Calculated properties

When Si–N scission by H$_3$PO$_4$(aq) at Si(OH)$_2$-NH in cyclo-Si(OH)$_2$NH(SiH$_2$NH)$_3$ (Si3N4 cluster model) (plus 3 explicit H2O, etchant conc. 1 M, proceeding associatively) is calculated with ωB97M-V/SMD//B3LYP-D4 (remark: this method missed its lab check; ωB97M-V's Si-N barriers are far below those from measured etch rates), the Gibbs free energy of activation ΔG‡ at 25 °C for the greatest climb from the reactants or any previously reached minimum is 38.4 kJ/mol, the per-bond log10 TST rate (rate in s⁻¹) for 1 M etchant at T = 25 °C is 6.1 and the log10 of the dilute-limit bimolecular TST rate constant per bond in M⁻¹ s⁻¹ at 25 °C is 6.1.

When the aqueous cleavage of the Ga-O bond of Ga(OH)2(H2O)-OSn(OH)3 (a cluster model of an oxide of In, Ga, Zn or Sn, such as IGZO or ITO) by HF with H3O⁺ (3 more waters included explicitly, 1 mol dm⁻³ etchant with its components already associated, metal first takes up the new ligand) is calculated with ωB97M-V/SMD//B3LYP-D4 (remark: this method missed its lab check; the metal has fewer neighbors than in many solids, so may react far more easily than its film; the metal may hold too few waters; ωB97M-V's barriers on metals are below measured ones; forms with a further bridge, which can be much lower, were left out), the Gibbs free energy of activation ΔG‡ at 25 °C for the greatest climb from the reactants or any previously reached minimum is 27.1 kJ/mol and the log10 of the Eyring rate constant per bond (s⁻¹) at 25 °C and 1 M preassociated etchant is 8.1.

We ran r²SCAN-D4/SMD//B3LYP-D4 on HCl attack on a GeH$_2$(OH)-TeGeH$_3$ cluster representing GeTe with Ge–Te bond rupture in aqueous medium (3 additional explicit water molecules, 1 M preassociated etchant, direct pathway without adduct formation) (remark: this method missed its lab check) and found that its Gibbs free energy of activation ΔG‡ at 25 °C for the greatest climb from the reactants or any previously reached minimum is 56.8 kJ/mol and its log10 of the Eyring rate constant per bond (s⁻¹) at 25 °C and 1 M preassociated etchant is 2.8.

When the aqueous cleavage of the Si-Ge bond of Si(OSiH3)3-GeH3 (a cluster model of SiGe under its native oxide) by HF (3 further explicit waters, etchant at 1 mol/L, associative path) is calculated with LC-ωPBE-D3(BJ)/SMD//B3LYP-D4 (remark: this method missed its lab check; ωB97M-V's barriers for Ge and SiGe are far above those from measured etch rates), the Gibbs free energy of activation ΔG‡ at 25 °C for the greatest climb from the reactants or any previously reached minimum is 94.7 kJ/mol and the per-bond log10 TST rate (rate in s⁻¹) for 1 M etchant at T = 25 °C is -3.8.

We ran r²SCAN-D4/SMD//B3LYP-D4 on the aqueous-phase hydrolysis of the Si-Ge linkage by water in the Si(GeH$_3$)$_3$-GeH$_3$ cluster representing SiGe (microsolvated by 3 additional waters, in pure water, direct adduct-free channel) (remark: this method missed its lab check; rough, as its top isn't a saddle; ωB97M-V's barriers for Ge and SiGe are far above those from measured etch rates) and found that its Gibbs free energy of activation ΔG‡ at 25 °C for the greatest climb from the reactants or any previously reached minimum is 140.2 kJ/mol and its log10 of the reaction rate per bond in 1/s from the Eyring equation for pure water at 25 °C is -11.8.

We ran ωB97M-V/SMD//B3LYP-D4 on Si-Si bond cleavage in SiF$_3$-Si(SiH$_3$)$_3$ (a cluster model of silicon) by OH⁻ in aqueous solution (plus 3 explicit H2O, etchant conc. 1 M, proceeding associatively) (remark: this method missed its lab check) and found that its Gibbs free energy of activation ΔG‡ at 25 °C for the greatest climb from the reactants or any previously reached minimum is 45.8 kJ/mol and its per-bond log10 TST rate (rate in s⁻¹) for 1 M etchant at T = 25 °C is 4.8.

We ran ωB97M-V/SMD//B3LYP-D4 on H$_2$O$_2$ oxidation of the Si–H bond of the Si model cluster SiH(SiH$_3$)$_2$–H in water (3 additional explicit water molecules, 1 M etchant, stepwise oxidation) (remark: this method missed its lab check) and found that its Gibbs free energy of activation ΔG‡ at 25 °C for the greatest climb from the reactants or any previously reached minimum is 145.8 kJ/mol, its per-bond log10 TST rate (rate in s⁻¹) for 1 M etchant at T = 25 °C is -12.8 and its log10 of the dilute-limit bimolecular TST rate constant per bond in M⁻¹ s⁻¹ at 25 °C is -12.8.

We ran r²SCAN-D4/SMD//B3LYP-D4 on the oxidation of the Ge–H bond in the Ge cluster model GeH(GeH$_3$)$_2$-H by H$_2$O$_2$ in aqueous solution (2 additional explicit water molecules, 1 M etchant, single-step oxidation) (remark: this method missed its lab check; B3LYP-D4 and ωB97M-V disagree, so the saddle may be misplaced; ωB97M-V's barriers for Ge and SiGe are far above those from measured etch rates) and found that its Gibbs free energy of activation ΔG‡ at 25 °C for the greatest climb from the reactants or any previously reached minimum is 85.9 kJ/mol and its per-bond log10 TST rate (rate in s⁻¹) for 1 M etchant at T = 25 °C is -2.3.